Computed values

Crystal; Space group; Method; Remark; Bulk modulus [GPa]
PtTa2; I4/mcm; PET-OMat-S (machine-learned potential); -; 229
CsICl6; R-3m; PBEsol; -; 8
Ti4Ni3PtGe4; P-43m; PBEsol; -; 162
Mg2BaP2O8; R-3; SevenNet-l3i5 (machine-learned potential); -; 70
ordered Sc0.75Al0.25N; P-43m; PET-OMat-S (machine-learned potential); -; 147
Cu3Ag2; P4/nmm; EAM (force field); doubtful: it relaxed to a cell whose proportions differ from the given one's by over 8%; 124
K4Cs2IBr5; Cmmm; r2SCAN; -; 13
ScBiO4; P2/c; PBEsol; -; 141
CoTeO3; Pnma; HSE06; not the ground state; 93
Ni2PtB; Cmcm; PET-OMat-S (machine-learned potential); -; 221
Ir5Ti; Cmmm; PET-OMAD-S (machine-learned potential); -; 331
Pd6Ag5Bi; Cmmm; PBEsol; -; 149
LaZn3Si; I4mm; PBEsol; -; 89
Ag2MgSiTe2S2; C2; PET-MAD-S 1.6+D3(BJ) (machine-learned potential); -; 51
CuAl2-type NiTa2; -; EAM (force field); -; 164
Al2Mo5Ti; P-4m2; PBEsol; -; 218
MgCu9Sn2; R-3m; PBEsol; -; 120
ordered Sc4FeIn0.5Ga2.5; I4/mmm; PET-OMat-S (machine-learned potential); -; 83
Pd2NiPtLa4; Pmm2; HSE06; -; 69
BiSbSeTe2; R-3m; rVV10; -; 35
MgCs2Br2Cl2; I4/mmm; MACE-MPA-0+D3(BJ) (machine-learned potential); -; 20
Co2ZrGe2; Fmmm; PBEsol; -; 179
Zn3Sr2O5; Immm; PBEsol; -; 120
Cd4Zn6TeS3Se6; Pm; PET-OMat-S (machine-learned potential); -; 51
MoV; Fd-3m; PBEsol; -; 241
ZrIBr; Cm; r2SCAN+D3(BJ); -; 25
BiAuTe; P213; PBEsol; -; 72
ordered Sr0.5Ca0.5PdO3; Amm2; MACE-MPA-0 (machine-learned potential); -; 122
Hg3Cd3MgS7; Cm; PET-OMat-S (machine-learned potential); -; 52
AuNi2La2; Cmmm; HISS; -; 78
TaLa2N3O; Immm; PBEsol; -; 191
Ni2Ru4Lu5Y; I4/mmm; r2SCAN; -; 120